Compound & Symmetry & System & Theory & Remark & Result \\
\hline
CaGa2O4 & Pna21 & neutral Ga vacancy, site 4a at 0.09 0.69 0.67, Ga-rich & DFT-r2SCAN & - & unrelaxed E$_{form}$ 10.42 eV; Δμ$_{tot}$ 1 μ_B \\
Y$_{2}$NiPt$_{3}$Ge$_{4}$ & No. 115 & (001) slab, top layer a half-occupied layer of Pt, then 2 Ge & DFT-r2SCAN & - & work function Φ 5.08 eV \\
calcite-type indium(III) borate & - & Be atom occupying a B lattice site ($\mathrm{Be_{B}}$) & DFT-HSE06 & further charges may be stable & transition level ε(0/-) measured from the VBM 1.04 eV; transition level ε(0/-) measured down from the CBM 3.66 eV \\
BaMo3O10 & P21/c & K on Ba's site & r2SCAN with HSE06 band edges & further charges may be stable & transition level ε(3+/-) measured from the VBM 1.37 eV; transition level ε(3+/-) measured down from the CBM 2.39 eV \\
SbAsTeSe$_{2}$ & No. 160 & Ge atom occupying an As lattice site ($\mathrm{Ge_{As}}$), at the allowed chemical potentials that minimize its formation energy & r2SCAN+rVV10 with HSE06 band edges & - & formation energy (E$_{F}$ = E$_{g}$/2) 0.21 eV \\
NaAlSiO4 & Pca21 & O vacancy, site 4a at 0.24 0.35 0.4, in the growth that favours it most & r2SCAN with HSE06 band edges & further charges may be stable & energy of formation for net charge +2 with the electron chemical potential at the VBM -3.87 eV; energy of formation for net charge +1 with the electron chemical potential at the VBM -0.90 eV; energy of formation for net charge 0 with the electron chemical potential at the VBM 1.41 eV \\
Sn2TeSe3 & Pm & (20-1) surface, ending in Se over Sn and Te, from the bulk band edges & DFT-HSE06 & - & E$_{vac}$ − E$_{CBM}$ 5.10 eV \\
MnOF & No. 12 & (100) slab, top layer F, then Mn$_{2}$O$_{2}$ & r2SCAN+U & - & sphere-integrated magnetisation of the outermost manganese atoms 3.31 μ_B \\
AgZn$_{3}$InS$_{5}$ & No. 1 & Li atom occupying a Zn lattice site ($\mathrm{Li_{Zn}}$), site 1a: 0.5 0.34 0.01 & r2SCAN with HSE06 band edges & further charges may be stable & no. of unpaired e⁻ (charge 0) 1; no. of unpaired e⁻ (charge -1) 0.00 \\
tritin tetraoxide & No. 135 & S atom occupying an O lattice site ($\mathrm{S_{O}}$), lattice site 8h, frac. coords 0.1 0.62 0, in the growth limit where the defect forms most readily & r2SCAN with HSE06 band edges & - & formation energy (E$_{F}$ = E$_{g}$/2) 1.05 eV \\
Hf$_{3}$SnO$_{8}$ & No. 3 & interstitial Sn ($\mathrm{Sn_{i}}$) & r2SCAN with HSE06 band edges & further charges may be stable & transition level ε(4+/2+) measured from the VBM 3.32 eV; transition level ε(4+/2+) measured down from the CBM 2.19 eV; transition level ε(2+/0) measured from the VBM 4.18 eV; transition level ε(2+/0) measured down from the CBM 1.32 eV \\
titanium disulphide & No. 166 & Ta atom occupying a Ti lattice site ($\mathrm{Ta_{Ti}}$) & r2SCAN+rVV10 with HSE06 band edges & - & transition level ε(+/0) measured from the VBM 0.65 eV; transition level ε(+/0) measured down from the CBM 0.00 eV \\
alpha-quartz silicon(IV) oxide & No. 154 & H-B pair ($\mathrm{H_{i}}$–$\mathrm{B_{Si}}$) & DFT-HSE06 & - & transition level ε(+/0) measured from the VBM 0.11 eV; transition level ε(+/0) measured down from the CBM 7.67 eV \\
chromium dichloride & No. 58 & (110) slab, top layer Cl, then Cl and 2 Cr & r2SCAN+U & - & sphere-integrated magnetisation of the outermost chromium atoms 3.42 μ_B \\
Ca$_{2}$BiF & No. 14 & Sm atom occupying a Ca lattice site ($\mathrm{Sm_{Ca}}$), 4e (0.36, 0.51, 0.22), under optimal growth conditions for forming this defect & r2SCAN+rVV10 with HSE06 band edges & - & formation energy (E$_{F}$ = E$_{g}$/2) 0.35 eV \\
strontium yttrate & No. 63 & interstitial Sr ($\mathrm{Sr_{i}}$) & r2SCAN with HSE06 band edges & further charges may be stable & transition level ε(2+/+) measured from the VBM 4.58 eV; transition level ε(2+/+) measured down from the CBM 0.12 eV; transition level ε(+/0) measured from the VBM 4.67 eV; transition level ε(+/0) measured down from the CBM 0.03 eV \\